DFT results

Within PBEsol (partly with r2SCAN force constants) + T-matrix, an interstitial Cr atom (Cr_{i}) in wurtzite aluminum nitride (q = +3, 3 unpaired spins) (remark: not checked against measurements; the defect's scattering is probably a little low; a charged defect's resonance can depend on the cell's size; leaves out scattering by the defect's spin or reorientation) is found to have a ν_res, lowest resonant scattering frequency of phonons, sharp or broad, from phase shifts of 3.8 THz.